- PdCuBiSeS [Cmc2₁]: SevenNet-0 (machine-learned potential) (remark: without LO-TO splitting) highest phonon wavenumber at q = 0 (without LO–TO splitting) 242 1/cm
- AgNi₄Sn [F4̄3m]: rMS-RPBEl ΔHf 0.04 eV atom⁻¹
- paramontroseite vanadium dioxide [Pnma], -1.6% (010) biaxial strain: r2SCAN net magnetization 0.33 μ_B/atom
- HgAl₂Po₄ [I4̄], +1% (001) biaxial strain: HSE06 a-axis length 6.448 Å, lattice parameter c 12.09 Å, theoretical density 7.205 g/cm³, mean distance to the closest neighbouring atom 2.767 Å, shortest Hg–neighbor distance in the first coordination shell 2.945 Å, first-shell Hg bond distance (max.) 2.945 Å
- RhNi₄ [I4/mmm]: SevenNet-l3i5 (machine-learned potential) GH 70.74 GPa, aggregate Young's modulus Y (VRH) 190.4 GPa, stiffness matrix element C11 325.7 GPa, stiffness matrix element C12 105.6 GPa, stiffness matrix element C13 187.9 GPa, stiffness matrix element C33 240.5 GPa
- PtCuF₄ [Immm]: PBEsol net magnetization 0.07 μ_B/atom
- alpha-strontium aluminate, -1% (100) biaxial strain: PBEsol total energy per atom referenced to zero strain 1.195 meV atom⁻¹, mean biaxial stress (tension positive) -1.223 GPa
- LaScPd₂InGa [P2/m]: r2SCAN ΔHf -0.85 eV atom⁻¹
- HfAgZn₂ [Fm3̄m]: WC ΔHf -0.11 eV atom⁻¹
- Ti₇CoCu₈ [Pmm2], under uniaxial strain of -3% in the [001] direction: MACE-MPA-0 (machine-learned potential) atomic volume 14.0 Å^3/atom
- Pb₂ZnSTe₂ [I4/mmm]: SevenNet-0 (machine-learned potential) stiffness matrix element C11 45.17 GPa, stiffness matrix element C12 23.08 GPa, stiffness matrix element C13 -3.95 GPa, stiffness matrix element C33 41.89 GPa, stiffness matrix element C44 -0.70 GPa
- In₂Al₂Ga₂Te₅Se [Cm], under uniaxial strain of +3% in the [010] direction: rev-vdW-DF2 total energy per atom referenced to zero strain 4.321 meV atom⁻¹, σ_uniaxial (tensile > 0) 1.459 GPa
- YWO₄ [Cmmm], ε_biax = +3% in the (010) plane, all other strains zero: TASK electronic density of states near the Fermi level (within about 0.2 eV) 0.419 states/eV per atom
- ZrSO [Pnma]: PET-MAD-S 1.6+D3(BJ) (machine-learned potential) (remark: without LO-TO splitting) highest phonon wavenumber at q = 0 (without LO–TO splitting) 594 1/cm
- Zr₂NiSi₃ [P6₃/mmc]: HSE06 ΔHf -0.72 eV atom⁻¹
- Y₄S₃O₄ [Amm2], at 1.5 GPa: HSE06 atomic volume 16.5 Å^3/atom
- FePt3Ni8 [P2/m], -1.5% biaxial strain in the (100) plane: EAM (force field) atomic volume 11.4 Å^3/atom
- C₁₀H₁₀Br₂N₂Pd [C2/m]: rVV10 ΔHf -0.17 eV atom⁻¹
- YCu₂Sn₂ [P4/nmm], ε_biax = +2% in the (001) plane, all other strains zero: PBEsol (remark: doubtful) electronic density of states near the Fermi level (within about 0.2 eV) 0.329 states/eV per atom
- Cd2Hg3ZnS6 [P3m1]: PBEsol stiffness matrix element C44 15.17 GPa, Poisson's ratio (Voigt–Reuss–Hill average) 0.371, polycrystalline longitudinal sound velocity 3.714 km/s, aggregate shear-wave velocity VS 1.682 km/s, elastic-constant Debye temperature TD 195.2 K
- Ti₃Rh₂Cu [P3̄m1]: MACE-MPA-0 (machine-learned potential) stiffness matrix element C44 22.56 GPa, Poisson's ratio (Voigt–Reuss–Hill average) 0.435, polycrystalline longitudinal sound velocity 5.005 km/s, aggregate shear-wave velocity VS 1.698 km/s, elastic-constant Debye temperature TD 233.6 K
- Ba₂FeCu₃Ga₁₀ [Cm], at 10 GPa: HSE06 electronic density of states near the Fermi level (within about 0.4 eV) 0.242 states/eV per atom
- VCu₂ [Immm]: PBEsol+SOC electronic density of states near the Fermi level (within about 0.2 eV) 0.698 states/eV per atom
- Sr₃Pb₅O₈ [I4mm], lattice parameters set to Ba₃Pb₅O₈ values: r2SCAN E_onset (α = 10 μm⁻¹) 2.866 eV, reflectivity at 589 nm 20.39 %, n at 589 nm 2.647, extinction coefficient κ (λ = 589 nm) 0.000, n at 193 nm 1.589, extinction coefficient κ (λ = 193 nm) 1.454